We ran r2SCAN+rVV10 on a bilayer of GaSe-type In2SSe (S-In-In-Se from the bottom) with its upper layer shifted 5/6 of the cell's long diagonal from AbbA AccA stacking (sites lettered from the bottom, anions in capitals, AbbA BaaB is at 1/3) (remark: not checked against measurements) and found that its energy relative to AbbA BaaB stacking is 55.19 meV per unit cell, its interlayer spacing between the facing atomic planes is 3.504 Å and its electrostatic potential step (vacuum above minus below) is 356.0 mV.
We ran DFT-LDA on an antiparallel bilayer of GaSe-type InS in AbbA CbbC stacking (sites lettered from the bottom, anions in capitals) (remark: not checked against measurements) and found that its energy relative to AbbA BaaB stacking is -1.09 meV per unit cell, its interlayer spacing between the facing atomic planes is 2.736 Å, its interlayer shear mode of rigid layers is 17.8 cm-1 and its interlayer breathing mode of rigid layers is 25.9 cm-1.
We ran r2SCAN+rVV10 on a bilayer of GaSe-type GaInS2 (S-Ga-In-S from the bottom) on GaSe with its upper layer shifted 7/12 of the cell's long diagonal from AbbA AccA stacking (sites lettered from the bottom, anions in capitals, strained to a common lattice, AbbA BaaB is at 1/3) (remark: not checked against measurements) and found that its energy relative to AbbA BaaB stacking is 9.80 meV per unit cell, its interlayer spacing between the facing atomic planes is 3.277 Å and its electrostatic potential step (vacuum above minus below) is -391.0 mV.
We ran r2SCAN+rVV10 on a bilayer of GaSe-type GaInS2 (S-In-Ga-S from the bottom) on GaSe-type GaInS2 (S-Ga-In-S from the bottom) with its upper layer shifted 1/6 of the cell's long diagonal from AbbA AccA stacking (sites lettered from the bottom, anions in capitals, AbbA BaaB is at 1/3) (remark: not checked against measurements) and found that its energy relative to AbbA BaaB stacking is 43.48 meV per unit cell and its interlayer spacing between the facing atomic planes is 3.439 Å.